Computed values

Q: What does HSE06 give for Sr6AlInO2 in #225 (remark: doubtful: it includes the strain energy of another functional's geometry)?
A: The ΔH_mix relative to Sr3InO (Pm-3m) and Sr3AlO (Pm-3m) is -0.144 meV per atom.